Simulation summary

1. Ga3Al4P2As5 (R3m, rhombohedral): r2SCAN a 3.970 angstrom, c 68.08 angstrom